First-principles data

LAK on r²SCAN geometries predicts that an O atom (neighbours Ga at 1.88 Å (which has 3 O), Ga at 1.89 Å (4 O), Zn at 2.09 Å (4 O); 3.22 Å from the defect) at an O vacancy (charge +1; the missing O was bonded to 2 Ga and 1 Zn; nearest metals Ga at 1.9 Å, Zn at 2.3 Å, Ga at 2.4 Å, Ga at 2.9 Å and Ga at 3.3 Å) in non-crystalline Ga-Zn oxide of metal composition Ga:Zn = 2:1 (remark: a learned potential made the glass; this form is never the stable one in HSE06) has a s-like net spin within the atom's PAW radius of 0.003 electrons and an α minus β p-electron population in the atom's PAW sphere of 0.052 electrons. r2SCAN gives the Σ11 (77-1)/(-5-57)[1-10] asymmetric tilt grain boundary in diamond-cubic Ge (remark: from thin grains and few k-points, so it can be tenths of an eV off; a lower structure may exist; may depend on the cell's size) a calculated E_gap of 0.39 eV. ωB97M-V/SMD//B3LYP-D4 gives Si–C bond scission in Si(OH)2F-CH3, a molecular model of low-k organosilicate glass, via acidic hydrolysis with H3O⁺ in water (3 additional explicit water molecules, 1 M etchant, associative mechanism) (remark: this method missed its lab check; probably too high, as the hydronium must stay beside the bond) a ΔG of the reactant complex vs. separated reactants (25 °C) of 32.7 kJ mol⁻¹, an activation free energy from the separated reactants to the first transition state (Si–O bond formation) at 25 °C of 66.0 kJ mol⁻¹, a free energy of the adduct intermediate relative to the isolated reactants at 25 °C of 65.0 kJ mol⁻¹, a second transition-state free energy at 25 °C for silicon–carbon bond cleavage with 2 hydrogen transfers, referenced to infinitely separated reactants of 192.9 kJ mol⁻¹ and a relative Gibbs energy of the post-reaction complex (25 °C, separated reactants as zero) of -44.4 kJ mol⁻¹. r²SCAN+rVV10 predicts that the reaction Si-H* + Zr(NMe2)4 → Si-Zr(NMe2)3* + HNMe2 (ligand exchange on a hydrogen-ended surface) on Si(100)-(2×1), with one H on each dimer atom (1.18 nm² cell) has a zero-point correction to Ea from the adsorbed state of -0.03 eV, a zero-point correction to ETS, with the separated reactants as the zero of energy of -0.02 eV, a ΔZPE_ads before reaction of 0.01 eV and a ZPE correction to the reaction energy, separated reactants → separated products of 0.11 eV. r²SCAN + Kubo-Greenwood on PBEsol geometries gives randomly placed Al atoms on Ta sites in TaN (Fm-3m) (2.9 per 100 lattice sites, or 6% of the Ta sites, atoms at rest, averaged over directions) (remark: not checked against measurements; unreliable and perhaps mostly an artifact, as the method gives even the perfect crystal a sizable resistivity; the perfect host distorts too; part may come from the host's own distortion) a ρ0 of 44.5 μΩ cm and a concentration-normalised residual resistivity of the defects of 15 μΩ cm per % of sites. r²SCAN+rVV10 gives monoclinic (P21/c) HfO2 with Y on 12.5% of the cation sites, Ge on 6.25% of the cation sites and compensating vacancies on 3.12% of the O sites (stress-free, one quasi-random Hf26Y4Ge2O62 cell) (remark: not checked against measurements) a calculated bandgap (counting any defect levels) of 4.21 eV. TASK on r²SCAN geometries predicts that Cl-doped β-Ga2O3 (C2/m, 5.56% of O sites substituted, 3.2×10²¹ cm⁻³) (periodic array of neutral dopants, site beside 3 Ga (1 of them tetrahedral), at the undoped r2SCAN lattice, no spin-orbit coupling) (remark: not checked against measurements) has a ΔE_VBM (doped minus undoped, host cores aligned) of 0.013 eV, an unfolded spectral weight of the valence band maximum of 87 %, a Cl character of the VBM of 6.7 %, a dopant-induced CB edge shift (host-core reference) of -0.105 eV, a conduction-band-edge spectral weight after doping of 94 % and a projection of the CBM state onto Cl of 1.9 %. r²SCAN + T-matrix and Boltzmann transport predicts that S at the As position (SAs) in zinc-blende InAs (q = +1, n_def = 1 × 10²⁰ cm⁻³, no scattering by free carriers) (remark: this method missed its lab check on dopants that give free carriers; the defect's scattering is probably a little low; the host's gap nearly or wholly closes in this functional) has a κL (300 K, boundary MFP 20 nm) of 3.10 W m⁻¹ K⁻¹, a κL (300 K, boundary MFP 100 nm) of 6.76 W m⁻¹ K⁻¹ and a κL (300 K, boundary MFP 1000 nm) of 13.7 W m⁻¹ K⁻¹. ωB97M-V//ωB97X-D3(BJ) gives the gas-phase dissociation SH(OiPr)⁻ → SH + OiPr⁻ (remark: not checked against measurements) a 0 K dissociation energy of 1.15 eV. r²SCAN+rVV10 predicts that tetrakis(dimethylamido)hafnium adsorbed on a full inhibitor layer of butylphosphonic acid (bound by BuPO3H2 → PC4H10O3* + ½ H2; 5.4 per nm²) on clean Cu(111) surface (in-plane cell area 1.48 nm²) (remark: not checked against measurements) has a molecular ΔE_ads (negative for binding) of -0.54 eV. scalar-relativistic r²SCAN gives a pair of neutral Se and Rh atoms in vacuum (lowest-energy electronic solution found, interaction potential in units of the bare nucleus–nucleus Coulomb energy) (remark: not checked against measurements) a screening function Φ(R = 0.7 Å) of 0.0227, a screening function Φ(R = 0.8 Å) of 0.0160, a screening function Φ(R = 0.9 Å) of 0.0113, a screening function Φ(R = 1 Å) of 0.00779, a screening function Φ(R = 1.1 Å) of 0.00524 and a screening function Φ(R = 1.2 Å) of 0.00347. rev-vdW-DF2 on r²SCAN+rVV10 geometries gives one CH4 molecule on free-standing pristine graphene (remark: r2SCAN+rVV10 missed its lab check on the few such cases measured) an energy of physisorption (negative if energetically favourable) of -0.136 eV.